First-principles data

crystal, symmetry, case, method, result
Hf2Ti2Se5Te3, Pm, -, DFT (LDA), density of states within about 0.4 eV of the Fermi energy 0.389 states/eV per atom
Ca3Au9Sn2, No. 12, "Zr_Ca center (18-fold site), site fraction 1/6", DFT-r2SCAN, density of states within about 0.4 eV of the Fermi energy 0.392 states/eV per atom
HfMn4Al, No. 216, -, DFT (LDA), density of states within about 0.4 eV of the Fermi energy 1.287 states/eV per atom
Fe5Co2Ni, R3m, -, DFT-PBEsol, density of states within about 0.4 eV of the Fermi energy 1.054 states/eV per atom; spin polarization near the Fermi level -46.18 %; highest spin magnetic moment among all atomic sites 2.645 μ_B
Ta2WVS8, No. 25, "Va_Ta[0] center (site 2 of 2), calculated in a cell of 24 atoms", rVV10, density of states within about 0.4 eV of the Fermi energy 0.538 states/eV per atom; total magnetic moment per cell 0.000 μ_B; highest spin magnetic moment among all atomic sites 0.000 μ_B
LaAg3Al, No. 107, "Sn_Al center, site fraction 1/5", DFT-r2SCAN, density of states within about 0.4 eV of the Fermi energy 0.602 states/eV per atom
BaAuGe, No. 194, "Zn_Au center, site fraction 1/8", TM, density of states within about 0.4 eV of the Fermi energy 0.697 states/eV per atom
SrTa2Nb2O6, No. 123, "Va_O[0] center (3-fold site), calculated in a cell of 33 atoms", DFT-r2SCAN, density of states within about 0.4 eV of the Fermi energy 0.246 states/eV per atom
Ta2V2CN3, No. 156, -, DFT-r2SCAN, density of states within about 0.4 eV of the Fermi energy 0.644 states/eV per atom
RuCoGaSi, F-43m, "neutral Co vacancy, 32-atom cell", DFT-HSE06, density of states within about 0.4 eV of the Fermi energy 0.213 states/eV per atom
Ti6CSb, No. 148, "Sn_Sb center, site fraction 1/4", DFT (LDA), density of states within about 0.4 eV of the Fermi energy 0.894 states/eV per atom
SrPd3Si, No. 129, "Va_Pd[0] center (9-fold site), calculated in a cell of 40 atoms", DFT-PBEsol, density of states within about 0.4 eV of the Fermi energy 0.405 states/eV per atom
VSn4S5Se5, No. 156, -, rVV10, density of states within about 0.4 eV of the Fermi energy 0.310 states/eV per atom; spin polarization near the Fermi level 56.16 %; highest spin magnetic moment among all atomic sites 1.400 μ_B
Heusler FeCo2Ge, Fm-3m, "Pb substituting for Ge, 25% Pb", OFR2, density of states within about 0.4 eV of the Fermi energy 0.766 states/eV per atom; spin polarization near the Fermi level -53.52 %; total magnetic moment per cell 23.2 μ_B; highest spin magnetic moment among all atomic sites 2.982 μ_B
Pd5Sn, No. 155, "Va_Sn[0] center, calculated in a cell of 24 atoms", DFT-HSE06, density of states within about 0.4 eV of the Fermi energy 0.650 states/eV per atom
MnMo11Ru4C8N8, P3m1, -, BLYP, density of states within about 0.4 eV of the Fermi energy 0.566 states/eV per atom
SrCu2O3, No. 65, -, DFT-r2SCAN, density of states within about 0.4 eV of the Fermi energy 0.295 states/eV per atom
CoPtPdCu, No. 99, -, r2SCAN+rVV10, density of states within about 0.4 eV of the Fermi energy 0.719 states/eV per atom; spin polarization near the Fermi level -53.58 %; highest spin magnetic moment among all atomic sites 2.223 μ_B
Hf8C4N, No. 166, "Si_C center (site 1 of 2), site fraction 1/8", DFT-r2SCAN, density of states within about 0.4 eV of the Fermi energy 0.355 states/eV per atom
La6NbO12, No. 148, -, r2SCAN+SOC, density of states within about 0.4 eV of the Fermi energy 0.856 states/eV per atom
BaPd4B, No. 62, "Va_Ba[0] center, calculated in a cell of 24 atoms", r2SCAN+rVV10, density of states within about 0.4 eV of the Fermi energy 0.288 states/eV per atom
SrCa2Mg9, No. 166, "Sc_Ca center, site fraction 1/8", TASK, density of states within about 0.4 eV of the Fermi energy 0.489 states/eV per atom
fluorite-type PtIn2, -, -, LDA (VWN), density of states within about 0.4 eV of the Fermi energy 0.392 states/eV per atom
Pd2P, No. 157, "Va_Pd[0] center (4-fold site), calculated in a cell of 27 atoms", DFT (LDA), density of states within about 0.4 eV of the Fermi energy 0.525 states/eV per atom